When Ba substituting for La in LaNi2O4 [C2/c] (1 in 4) is calculated with HSE06 (remark: doubtful: the cells may be in different spin or electronic states, so their differences needn't come from the stated change), the substitution energy E_sub is 3.24 eV.

When the (10-11) surface of Ca4Se3 [R-3m] (10.6 Å film) is calculated with MGGAC, the work function φ is 4.00 eV.

We ran PBEsol+DMFT on Ti₄TaFe₅ (110) [#123] (4.2 Å film) and found that its largest persistent d-electron local moment in the paramagnet is 0.798 Bohr magnetons, its largest instantaneous d-shell moment m_inst is 1.890 Bohr magnetons and its mass enhancement m*/m is 1.496.

When ScCoP [#62] is calculated with r²SCAN+rVV10, the atomic volume is 13.4 Å^3/atom.

When Y₂Hf₂N₃ (001) [#12] (16.4 Å film) is calculated with GGA-PBEsol, the D(E) averaged from about 0.2 eV below to about 0.2 eV above EF is 0.461 states/eV per atom.

We ran PET-OMat-S (machine-learned potential) on YNi2Zn4 [I4/mmm] and found that its Hill shear modulus is 45.80 GPa, its Young's modulus E in the Hill approximation is 119.7 GPa, its elastic stiffness c11 is 157.4 GPa, its elastic stiffness c12 is 99.06 GPa, its elastic stiffness c13 is 50.74 GPa and its elastic stiffness c33 is 213.1 GPa.

We ran PET-MAD-S 1.6 (machine-learned potential) on SrMgAg [Pnma] (remark: without LO-TO splitting) and found that its top zone-centre optical mode is 200 cm-1.

We ran PET-OMat-S (machine-learned potential) on CaRuIrSi₂ [#119] and found that its elastic stiffness c44 is 69.29 GPa, its Voigt-Reuss-Hill Poisson ratio ν_VRH is 0.255, its longitudinal sound speed in the polycrystalline material is 5.470 km/s, its polycrystalline transverse sound velocity is 3.136 km/s and its Debye temperature (elastic) is 403.1 K.